DFT results

* wurtzite AlN with Gd on 33.3% of the cation sites, (0001) film at -3% biaxial strain, one quasi-random Al32Gd16N48 cell: LDA (remark: not checked against measurements) ε⊥^S (static, E ⊥ c) 11.61, clamped static relative permittivity along the c axis 12.92